DFT results

I41/amd Sn(110) on R-3m Pt2Te3(0001), fit 2 | r2SCAN+rVV10 | work of separation: 0.510 J/m² | shortest distance across: 3.10 Å | contact potential: -0.176 eV
Ga₂O₃ (0001) [R3̄c] with a WSe₂ (0001) [P6₃/mmc] overlayer | r2SCAN+rVV10 | work of separation: 0.455 J/m² | shortest distance across: 2.90 Å | interface dipole: -0.740 eV
La₂O₃ (0001) [P3̄m1] with a VRh₃ (110) [Pm3̄m] overlayer | r2SCAN+rVV10 (remark: this method failed a lab check: work of separation) | work of separation: 1.78 J/m²
KAs (001) [P2₁2₁2₁] with a MgO (100) [Fm3̄m] overlayer | r2SCAN+rVV10 with HSE06 band edges | valence offset (film less substrate): -3.25 eV | conduction offset (film less substrate): 2.10 eV
Nb₅Si₃ (100) [I4/mcm] with a MoO₂ (001) [P4₂/mnm] overlayer, coincidence cell 3 | r2SCAN+rVV10 | work of separation: 2.97 J/m² | shortest distance across: 1.98 Å | contact potential: 0.925 eV
Al5 La1 Ni2 (Immm, no. 71) | r2SCAN | net moment: 0.00 μB/atom
Pm-3m LaMg(110) on I-42d MgSiAs2(110), fit 2 | r2SCAN+rVV10 with HSE06 band edges (remark: this method failed a lab check: a barrier's change between two metals on one substrate) | electron barrier: 0.527 eV | hole barrier: 1.23 eV
Hg₀.₄₃₇₅Cd₀.₅₆₂₅S₀.₈₁₂₅Te₀.₁₈₇₅/Hg₀.₃₇₅Mg₀.₆₂₅S₀.₄₃₇₅Se₀.₅₆₂₅ heterojunction grown on InP(001) | HSE06+SOC | electron barrier from the first layer into the second: 0.602 eV | hole barrier from the first layer into the second: 0.513 eV | theoretical first layer's gap: 0.869 eV | theoretical second layer's gap: 1.98 eV
Si (110) [Fd3̄m] with a KMgF₃ (100) [Pm3̄m] overlayer, coincidence cell 3 | r2SCAN+rVV10 | work of separation: 0.452 J/m² | shortest distance across: 1.69 Å | interface dipole: -1.48 eV
SnF₄ (001) [I4/mmm] with a Cr₂AlC (0001) [P6₃/mmc] overlayer | r2SCAN+rVV10 (remark: this method failed a lab check: work of separation) | work of separation: 2.02 J/m²
In₀.₆₂₅Al₀.₃₇₅As/Al₀.₆₈₇₅Ga₀.₃₁₂₅As₀.₅₆₂₅Sb₀.₄₃₇₅ heterojunction grown on InP(001) | HSE06+SOC | electron barrier from the first layer into the second: 0.627 eV | hole barrier from the first layer into the second: -0.250 eV | theoretical first layer's gap: 1.15 eV | theoretical second layer's gap: 1.53 eV
Ca1 Zn2 (Imma, no. 74) | r2SCAN | volume: 20.6 Å³/atom